Simulation summary

A surface Ru atom (bonded to 6 Al and 4 Ru, and to 2 C of the adsorbate; 0.2 Å above the adsorbate-free surface's top heavy atom) beside intact adsorbed hexafluoroacetylacetone (enol) on clean (110)-oriented RuAl surface (coverage 1.00 per nm²) was studied in r²SCAN+rVV10, where its Ru-Al bond length (min) equals 2.52 angstrom, its longest Ru-Al bond distance equals 2.70 angstrom, its shortest Ru-Ru bond distance equals 2.95 angstrom, its longest Ru–Ru bond equals 3.09 angstrom, its shortest Ru–C bond length to the adsorbate equals 2.13 angstrom and its maximum bond length r_max(Ru–C_ads) equals 2.18 angstrom.